Calculated properties

Formula; Symmetry; Method; Formation energy [eV per atom]
MoNb2TaC4; Pmmm, No. 47; r2SCAN-L; -0.48